compound & system & theory & remark & initial-state N 1s binding-energy shift from the perfect crystal (one atom 1.6 Å from the defect's centre) [eV] & initial-state N 1s binding-energy shift from the perfect crystal (one atom 1.8 Å from the defect's centre) [eV] & initial-state N 1s binding-energy shift from the perfect crystal (mean over 2 atoms 2.7 Å from the defect's centre) [eV] & initial-state N 1s binding-energy shift from the perfect crystal (mean over 2 atoms 3.0 Å from the defect's centre) [eV] & initial-state N 1s binding-energy shift from the perfect crystal (one atom 3.4 Å from the defect's centre) [eV] & initial-state N 1s binding-energy shift from the perfect crystal (one atom 4.2 Å from the defect's centre) [eV] \\
\hline
wurtzite AlN & defect pair of the Al vacancy and a Hf substitutional on Al (V$_{\mathrm{Al}}$–Hf$_{\mathrm{Al}}$), in the q = -2 charge state & r2SCAN & such values missed their lab check & -1.81 & -1.36 & -0.77 & -2.56 & -0.69 & -0.93 \\